DFT results

amorphous In-Ga-Zn oxide (In:Ga:Zn = 5:1:3), O atom (of those within 4 Å) whose 1s level changes most at interstitial H (charge -1)
functional: LAK on r2SCAN geometries
remark: such values missed their lab check; a learned potential made the glass; some sites include a lasting rearrangement of the glass; most sites probably have a lower form
size of the quadrupole coupling C_Q of ¹⁷O (mean over 24 sites): 3.04 MHz
size of the quadrupole coupling C_Q of ¹⁷O (lowest of 24 sites): 0.74 MHz
size of the quadrupole coupling C_Q of ¹⁷O (highest of 24 sites): 5.37 MHz
scatter (1σ) of the size of the quadrupole coupling C_Q of ¹⁷O (over 24 sites): 1.38 MHz
size of the quadrupole coupling C_Q of ¹⁷O (mean over the 3 sites where it's bonded to 2 In and 1 Zn): 4.36 MHz
size of the quadrupole coupling C_Q of ¹⁷O (mean over the 5 sites where it's bonded to 2 In and 2 Zn): 2.06 MHz

a-InGaZnO (In:Ga:Zn = 2:3:1), O atom (of those within 4 Å) whose 1s level changes most at an O vacancy (charge 0)
functional: r²SCAN
remark: such values missed their lab check; a learned potential made the glass; some sites may ionize in a larger cell; some sites include a lasting rearrangement of the glass
size of the quadrupole coupling C_Q of ¹⁷O (mean over the 3 sites where it's bonded to 3 In and 1 Zn): 2.56 MHz
size of the quadrupole coupling C_Q of ¹⁷O (mean over the 5 sites where it's bonded to 1 In and 2 Ga): 5.10 MHz
size of the quadrupole coupling C_Q of ¹⁷O (mean over the 4 sites where it's bonded to 1 In, 1 Ga and 1 Zn): 4.06 MHz

a-InGaZnO (In:Ga:Zn = 1:3:2), O atom (of those within 4 Å) whose 1s level changes most at an O vacancy holding one H (charge +1)
functional: r²SCAN
remark: such values missed their lab check; a learned potential made the glass; some sites include a lasting rearrangement of the glass
size of the quadrupole coupling C_Q of ¹⁷O (mean over 24 sites): 4.16 MHz
size of the quadrupole coupling C_Q of ¹⁷O (lowest of 24 sites): 1.35 MHz
size of the quadrupole coupling C_Q of ¹⁷O (highest of 24 sites): 6.43 MHz
scatter (1σ) of the size of the quadrupole coupling C_Q of ¹⁷O (over 24 sites): 1.47 MHz
size of the quadrupole coupling C_Q of ¹⁷O (mean over the 6 sites where it's bonded to 2 Ga and 1 Zn): 5.11 MHz

amorphous ternary oxide containing indium and gallium in a mole ratio of 2 to 1, hydroxyl's O at interstitial H (charge +1)
functional: LAK on r2SCAN geometries
remark: such values missed their lab check; a learned potential made the glass; some sites include a lasting rearrangement of the glass
size of the quadrupole coupling C_Q of ¹⁷O (mean over 33 sites): 5.44 MHz
size of the quadrupole coupling C_Q of ¹⁷O (lowest of 33 sites): 3.25 MHz
size of the quadrupole coupling C_Q of ¹⁷O (highest of 33 sites): 7.70 MHz
scatter (1σ) of the size of the quadrupole coupling C_Q of ¹⁷O (over 33 sites): 1.15 MHz
size of the quadrupole coupling C_Q of ¹⁷O (mean over the 7 sites where it's bonded to 2 In): 6.61 MHz
size of the quadrupole coupling C_Q of ¹⁷O (mean over the 4 sites where it's bonded to 2 In and 1 Ga): 6.06 MHz